Compound; Space group; Theory; Result
NbNi₉Al₂; P4/mmm; DFT (r2SCAN); magnetic moment on the niobium atom -0.03 Bohr magnetons
TiAu4In; Pmmm; DFT (r2SCAN); magnetic moment on the titanium atom 0.65 Bohr magnetons
Y₂CrZnC; P4/mmm; DFT (r2SCAN); "magnetic moment on the yttrium atom -0.04 Bohr magnetons; magnetic moment on the chromium atom 2.31 Bohr magnetons; magnetic moment on the zinc atom -0.15 Bohr magnetons; magnetic moment on the carbon atom -0.24 Bohr magnetons"
PuGeON; Pmmn; DFT (r2SCAN); "magnetic moment on the plutonium atom 4.16 Bohr magnetons; magnetic moment on the oxygen atom -0.08 Bohr magnetons; magnetic moment on the nitrogen atom -0.04 Bohr magnetons"
YbNbO4; C2/c; DFT (r2SCAN); magnetic moment on the ytterbium atom 0.94 Bohr magnetons
TiVRuAl; F-43m; DFT (r2SCAN); "magnetic moment on the titanium atom 0.29 Bohr magnetons; magnetic moment on the vanadium atom 2.01 Bohr magnetons; magnetic moment on the ruthenium atom -0.16 Bohr magnetons"
Gd₂V₂O₇; Fd-3m; r2SCAN+U; magnetic moment on the vanadium atom 0.85 Bohr magnetons
EuMgRuH₆; F-43m; DFT (r2SCAN); magnetic moment on the europium atom 6.64 Bohr magnetons